DFT results

Calculations on Ca3Pd2Si2 (Pbcm) with r2SCAN yield a plasma frequency of 2.44 eV, a rms Fermi velocity of 3.90 ×10⁵ m/s, a resistivity times mean free path of 34.8 ×10⁻¹⁶ Ω m², a lowest plasma frequency of 1.03 eV, a highest plasma frequency of 3.51 eV and a resistivity times mean free path along best axis of 18.2 ×10⁻¹⁶ Ω m².

With r2SCAN, we obtain for Sc<sub>6</sub>SbAs<sub>2</sub>Se<sub>3</sub> (C2/m) a plasma frequency of 3.59 eV, a rms Fermi velocity of 5.01 ×10⁵ m/s, a resistivity times mean free path of 20.1 ×10⁻¹⁶ Ω m², a lowest plasma frequency of 2.97 eV, a highest plasma frequency of 3.97 eV and a resistivity times mean free path along best axis of 16.5 ×10⁻¹⁶ Ω m².

Calculations on WMo3 (Immm) with r2SCAN yield a plasma frequency of 7.83 eV, a rms Fermi velocity of 8.59 ×10⁵ m/s, a resistivity times mean free path of 7.32 ×10⁻¹⁶ Ω m², a lowest plasma frequency of 7.72 eV, a highest plasma frequency of 7.89 eV and a resistivity times mean free path along best axis of 7.23 ×10⁻¹⁶ Ω m².

With r2SCAN, we obtain for Ag<sub>5</sub>Au<sub>6</sub>Bi (Immm) a plasma frequency of 5.36 eV, a rms Fermi velocity of 8.44 ×10⁵ m/s, a resistivity times mean free path of 15.4 ×10⁻¹⁶ Ω m², a lowest plasma frequency of 5.25 eV, a highest plasma frequency of 5.52 eV and a resistivity times mean free path along best axis of 14.6 ×10⁻¹⁶ Ω m².

With r2SCAN, we obtain for YbOs2P2 (I4/mmm) a plasma frequency of 3.85 eV, a rms Fermi velocity of 4.42 ×10⁵ m/s, a resistivity times mean free path of 15.1 ×10⁻¹⁶ Ω m², a lowest plasma frequency of 3.37 eV, a highest plasma frequency of 4.66 eV and a resistivity times mean free path along best axis of 10.3 ×10⁻¹⁶ Ω m².

Calculations on YbSi<sub>3</sub> (I4/mmm) with r2SCAN yield a plasma frequency of 3.39 eV, a rms Fermi velocity of 3.61 ×10⁵ m/s, a resistivity times mean free path of 17.1 ×10⁻¹⁶ Ω m², a lowest plasma frequency of 3.24 eV, a highest plasma frequency of 3.46 eV and a resistivity times mean free path along best axis of 16.5 ×10⁻¹⁶ Ω m².

Calculations on La<sub>2</sub>PtP<sub>2</sub> (P6<sub>3</sub>/mmc) with r2SCAN yield a plasma frequency of 2.01 eV, a rms Fermi velocity of 4.06 ×10⁵ m/s, a resistivity times mean free path of 51.7 ×10⁻¹⁶ Ω m², a lowest plasma frequency of 1.51 eV, a highest plasma frequency of 2.21 eV and a resistivity times mean free path along best axis of 43.4 ×10⁻¹⁶ Ω m².

Calculations on Nb<sub>3</sub>WMn<sub>8</sub> (P3m1) with r2SCAN yield a plasma frequency of 1.61 eV, a rms Fermi velocity of 1.44 ×10⁵ m/s, a resistivity times mean free path of 30.1 ×10⁻¹⁶ Ω m², a lowest plasma frequency of 1.44 eV, a highest plasma frequency of 1.89 eV and a resistivity times mean free path along best axis of 22.8 ×10⁻¹⁶ Ω m².

Calculations on TbRuSi (Pnma) with r2SCAN yield a plasma frequency of 2.86 eV, a rms Fermi velocity of 2.69 ×10⁵ m/s, a resistivity times mean free path of 18.0 ×10⁻¹⁶ Ω m², a lowest plasma frequency of 2.01 eV, a highest plasma frequency of 3.41 eV and a resistivity times mean free path along best axis of 13.8 ×10⁻¹⁶ Ω m².

Calculations on Sc<sub>2</sub>IrPt (P4/mmm) with r2SCAN yield a plasma frequency of 5.96 eV, a rms Fermi velocity of 7.62 ×10⁵ m/s, a resistivity times mean free path of 11.1 ×10⁻¹⁶ Ω m², a lowest plasma frequency of 5.09 eV, a highest plasma frequency of 7.40 eV and a resistivity times mean free path along best axis of 7.62 ×10⁻¹⁶ Ω m².

Calculations on HfPt<sub>7</sub>Ge<sub>2</sub> (I4/mmm) with r2SCAN yield a plasma frequency of 4.22 eV, a rms Fermi velocity of 6.65 ×10⁵ m/s, a resistivity times mean free path of 19.9 ×10⁻¹⁶ Ω m², a lowest plasma frequency of 3.80 eV, a highest plasma frequency of 4.42 eV and a resistivity times mean free path along best axis of 18.8 ×10⁻¹⁶ Ω m².

With r2SCAN, we obtain for In<sub>3</sub>Ga (Imm2) a plasma frequency of 9.24 eV, a rms Fermi velocity of 13.6 ×10⁵ m/s, a resistivity times mean free path of 8.07 ×10⁻¹⁶ Ω m², a lowest plasma frequency of 8.70 eV, a highest plasma frequency of 9.98 eV and a resistivity times mean free path along best axis of 7.03 ×10⁻¹⁶ Ω m².